a Cu_Sc substitutional defect at the Σ3 (112)[1-10] symmetric tilt GB in Al3Sc (L1_2) (A = 1.64 nm² per solute) was studied in r²SCAN (remark: not checked against measurements; the solute relaxes over 1 Å off that site), where its segregation energy from a substitutional site in bulk Al3Sc (negative if bound) (most stable site) equals -1.48 eV.

Within r²SCAN, Cl on the Sc site at the coincidence interface between Al3Sc(111) and N-terminated TiN(111) (substituting on the most compressed Sc site, one solute atom per 0.87 nm², matched at 1:4 surface cells, rotated by 0°, TiN strained by -3.4% and -3.4%) (remark: not checked against measurements; an idealized interface, with no sites tried inside the TiN; the solute relaxes over 1 Å off that site) is found to have a segregation energy from a substitutional site in bulk Al3Sc (negative if bound) of 0.01 eV.